Simulation summary

Q: What does PET-MAD-S 1.6 (machine-learned potential) give for MoVAl6 (P4/mmm) (remark: without LO-TO splitting)?
A: The top optical phonon is 411 cm-1.

Q: What does HSE give for Mg2CoZn2Cd (C2/m) (remark: without LO-TO splitting)?
A: The top optical phonon is 265 cm-1.

Q: What does GGA-PBEsol give for NbTiSi2 (Amm2) (remark: without LO-TO splitting)?
A: The top optical phonon is 461 cm-1.

Q: What does r²SCAN give for VRuCoSi3 (R3m) (at a pressure of 12 GPa) (remark: without LO-TO splitting)?
A: The top optical phonon is 419 cm-1.

Task: estimate the PET-MAD-S 1.6 (machine-learned potential) result for Al4PAsSb2 (I-4) (remark: without LO-TO splitting).
Answer: top optical phonon 385 cm-1

Task: estimate the r²SCAN result for NiPdZn2As2 (P-4m2) (+1.5% [100] uniaxial strain) (remark: without LO-TO splitting).
Answer: top optical phonon 232 cm-1

Task: estimate the r²SCAN result for CdHg4S3Te2 (R3m) (fixed MgHg4S3Te2 cell) (remark: without LO-TO splitting).
Answer: top optical phonon 274 cm-1

Q: What does SevenNet-l3i5 (machine-learned potential) give for IrCoNi2Si2 (P4mm) (fixed IrPdNi2Si2 cell) (remark: without LO-TO splitting)?
A: The top optical phonon is 452 cm-1.

Task: estimate the GGA-PBEsol result for Hf2MnPd (Fm-3m) (remark: without LO-TO splitting).
Answer: top optical phonon 182 cm-1

Q: What does r²SCAN give for CoAuIn (Imma) (remark: without LO-TO splitting)?
A: The top optical phonon is 261 cm-1.

Task: estimate the GGA-PBEsol result for Li2AlIrO4 (P2/m) (+2% equibiaxial strain in (100), other strain components zero) (remark: without LO-TO splitting).
Answer: top optical phonon 587 cm-1

Q: What does GGA-PBEsol give for MgCd4Te5 (I-4m2) (-1% (001) biaxial strain) (remark: without LO-TO splitting)?
A: The top optical phonon is 271 cm-1.